First-principles data

Crystal & Case & Theory & Remark & Areal density of contacts between oxygen in the film and gold in the electrode [per nm²] & Shortest contact distance between film O and electrode Au atoms [Å] & Mean contact distance between the film's oxygen and the electrode's gold atoms [Å] & Areal density of contacts between titanium in the film and gold in the electrode [per nm²] & Shortest contact distance between film Ti and electrode Au atoms [Å] & Mean contact distance between the film's titanium and the electrode's gold atoms [Å] \\
\hline
metal-ferroelectric-metal stack of (001)-oriented P4mm PbTiO$_{3}$ and Au(001) electrodes at zero bias & 16 cation planes thick, ending in TiO2 below and PbO above, fcc Au strained to fit the film, abrupt single-domain model, polarized toward the top interface, at the interface that the polarization points away from & r2SCAN+rVV10 & not checked against measurements; the electrode is strained by up to 5.7% & 13.3 & 2.26 & 2.27 & 26.6 & 3.21 & 3.21 \\